Simulation summary

Q: What does MS-B86bl give for Y6NiBr10 (001) (P-1) (thickness t = 8.3 Å)?
A: The ionization potential (IP) is 3.9 eV.

Q: What does BEEF-vdW give for the point defect Ru(Ir) (q = 0) in La2RuIrP2O2 (P-4m2) (supercell of 32 atoms)?
A: The DOS near EF (about ±0.4 eV) is 0.156 states/eV per atom.

Task: estimate the r2SCAN result for a neutral Sn-on-Ta antisite (site 2 of 2) in Ta3Sn (P4/mmm) (32-atom cell, Ta-rich).
Answer: formation energy E_f 1.0 eV

Q: What does r2SCAN+rVV10 give for ZrTa2C (100) (Cmmm) (thickness t = 7.2 Å)?
A: The theoretical electronic band gap is 0.0 eV.

Q: What does HSE06 give for the point defect V(C) (q = 0) in potassium silver carbonate (KAgCO3) (Pcca) (supercell of 24 atoms) (remark: doubtful)?
A: The theoretical largest energy gap near the Fermi level is 1.343 eV.

Q: What does r2SCAN give for Sn substituting for Zr in a sheet of Hf3Zr2Se10 (1 in 4)?
A: The ionization potential (IP) is 6.0 eV.

Task: estimate the HSE06 result for MgSiSbAs (I212121).
Answer: G_Hill 26.99 GPa, Hill-averaged Young's modulus 69.67 GPa, ν_VRH 0.291, speed of sound (longitudinal, polycrystalline) 4.846 km s⁻¹, transverse sound velocity vt of the polycrystalline aggregate 2.632 km s⁻¹ and Debye temperature from elastic constants 293.1 K

Q: What does r2SCAN-L give for the (0001) face of indium(I) selenide (In2Se) (P6_3/mmc) (thickness t = 11.3 Å)?
A: The ionization potential (IP) is 3.5 eV.

Task: estimate the r2SCAN result for Gd7O12 (R-3).
Answer: highest spin magnetic moment among all atomic sites 6.881 Bohr magnetons

Q: What does r2SCAN give for RhPd8 (I4/mmm)?
A: The DOS near EF (about ±0.4 eV) is 1.744 states/eV per atom.

Q: What does rVV10 give for the point defect Hf(W) (site 2 of 2) in Ti3Nb2W2N7 (P3m1) (25% Hf-doped)?
A: The DOS near EF (about ±0.4 eV) is 0.448 states/eV per atom.

Task: estimate the r2SCAN result for the point defect Cd(Mg) (site 2 of 5) in Mg15Mn (P-6m2) (1 out of 30).
Answer: DOS near EF (about ±0.4 eV) 0.393 states/eV per atom, spin polarisation in the vicinity of the Fermi level -12.02 %, net spin magnetization integrated over the cell 8.303 Bohr magnetons and highest spin magnetic moment among all atomic sites 4.400 Bohr magnetons

Q: What does r2SCAN give for W3B (010) (Cmcm) (thickness t = 9.2 Å)?
A: The nearest-neighbor distance averaged over all atoms is 2.316 Å, the slab thickness between the outermost nuclei is 7.647 Å and the shortest interatomic contact is 2.258 Å.

Task: estimate the PET-OMAD-S (machine-learned potential) result for Sr2Pd (101) (I4/mcm) (thickness t = 7.6 Å) (remark: doubtful: the cell's symmetry or starting geometry may have kept it from a lower structure).
Answer: surface energy σ 0.4 J m-2

Q: What does SG4 give for In substituting for Zn in MgNi4Zn (F-43m) (1 in 4)?
A: The DOS near EF (about ±0.4 eV) is 0.976 states/eV per atom.

Task: estimate the r2SCAN+rVV10 result for the (010) surface of Ga4Se3Te3 (Cm) (8.1 Å film).
Answer: ionization potential (IP) 5.7 eV